Crystal & Space group & Method & Result \\
\hline
YbFeB4 & Pbam & r2SCAN meta-GGA & modulus of the Yb atomic spin moment with SO coupling 0.21 μB; modulus of the Fe atomic spin moment with SO coupling 1.36 μB \\
intermetallic Sc₄CoPt & C2/c & r2SCAN meta-GGA & modulus of the Sc atomic spin moment with SO coupling 0.16 μB; modulus of the Co atomic spin moment with SO coupling 0.52 μB \\
K3LiPu2Se6 & C2/m & r2SCAN+rVV10 & modulus of the Pu atomic spin moment with SO coupling 3.98 μB; net spin magnetic moment including spin–orbit interaction 7.75 μB per formula unit \\
sodium plutonium molybdenum oxide (Na₄PuMo₄O₁₆) & I4₁/a & r2SCAN+U & modulus of the Pu atomic spin moment with SO coupling 3.45 μB; net spin magnetic moment including spin–orbit interaction 3.84 μB per formula unit \\
intermetallic HfPd₂Zn₃ & P4mm & r2SCAN meta-GGA & modulus of the Hf atomic spin moment with SO coupling 0.23 μB; net spin magnetic moment including spin–orbit interaction 0.48 μB per formula unit \\
uranium plutonium oxide (U₂Pu₃O₁₀) & C2/m & r2SCAN+U & modulus of the U atomic spin moment with SO coupling 1.46 μB; modulus of the Pu atomic spin moment with SO coupling 3.61 μB; net spin magnetic moment including spin–orbit interaction 15.32 μB per formula unit \\
yttrium platinum oxide (Y₆PtO₁₂) & R-3 & r2SCAN meta-GGA & modulus of the Pt atomic spin moment with SO coupling 0.38 μB; net spin magnetic moment including spin–orbit interaction 1.30 μB per formula unit \\
sodium uranium tin chloride (Na₂USnCl₈) & P2/m & r2SCAN+U & modulus of the U atomic spin moment with SO coupling 1.75 μB; net spin magnetic moment including spin–orbit interaction 1.89 μB per formula unit \\
intermetallic FeNi₄Pt₄ & I4/mmm & r2SCAN meta-GGA & modulus of the Fe atomic spin moment with SO coupling 3.35 μB; modulus of the Ni atomic spin moment with SO coupling 0.91 μB; modulus of the Pt atomic spin moment with SO coupling 0.36 μB; net spin magnetic moment including spin–orbit interaction 8.00 μB per formula unit \\
francium uranium chloride (Fr₂UCl₆) & P-3m1 & r2SCAN+U & modulus of the U atomic spin moment with SO coupling 1.77 μB; net spin magnetic moment including spin–orbit interaction 1.90 μB per formula unit \\
lithium cerium protactinium sulfide (Li₃Ce₂PaS₆) & C2/m & r2SCAN meta-GGA & modulus of the Ce atomic spin moment with SO coupling 1.09 μB; modulus of the Pa atomic spin moment with SO coupling 0.95 μB; net spin magnetic moment including spin–orbit interaction 3.79 μB per formula unit \\
lithium rhodium iridium oxide (Li₄RhIrO₆) & C2 & r2SCAN meta-GGA & modulus of the Rh atomic spin moment with SO coupling 0.25 μB; modulus of the Ir atomic spin moment with SO coupling 0.63 μB \\
AmAt2·2H2O & C2/c & r2SCAN meta-GGA & modulus of the Am atomic spin moment with SO coupling 6.35 μB; net spin magnetic moment including spin–orbit interaction 6.88 μB per formula unit \\
Cs2Zn3NpF12 & R-3m & r2SCAN meta-GGA & modulus of the Np atomic spin moment with SO coupling 2.45 μB; net spin magnetic moment including spin–orbit interaction 2.87 μB per formula unit \\
intermetallic ZrMnPt₂ & I-4m2 & r2SCAN meta-GGA & modulus of the Zr atomic spin moment with SO coupling 0.16 μB; modulus of the Mn atomic spin moment with SO coupling 3.90 μB; net spin magnetic moment including spin–orbit interaction 3.85 μB per formula unit \\
indium uranium chloride (In₃UCl₇) & Cm & r2SCAN+U & modulus of the U atomic spin moment with SO coupling 1.76 μB; net spin magnetic moment including spin–orbit interaction 1.89 μB per formula unit \\